Computed values

Al1 In1 S4 Zn1 (I-4)
functional: DFT-r2SCAN
dE_g/dT near 300 K (fixed lattice, r2SCAN phonons): -0.815 meV/K